We ran DFT (r2SCAN) on interfacial Si in the Ir(111)/N-TaN(0001) coincidence interface (N-terminated TaN, WC structure type) (one solute atom per 1.02 nm², matched at 16:13 surface cells, rotated by 13.9°, TaN strained by 2.7% and 2.7%) (remark: not checked against measurements; an idealized interface, with no sites tried inside the TaN; the fracture surfaces are metastable) and found that its solute segregation energy to the free Ir fracture surface relative to a substitutional site in bulk Ir (negative if bound) is -1.35 eV.

We ran DFT (r2SCAN) on Ta at the Ir(111)/β-Si3N4(0001) coincidence interface (one solute atom per 1.60 nm², matched at 25:3 surface cells, rotated by 30°, Si3N4 strained by 3.2% and 3.2%) (remark: not checked against measurements; an idealized interface, with no sites tried inside the Si3N4; the fracture surfaces are metastable; includes a transfer of charge that parted faces wouldn't have) and found that its fracture-surface segregation energy of a solute from a substitutional site in bulk Ir to the Si3N4 fracture surface, negative if bound is 2.58 eV.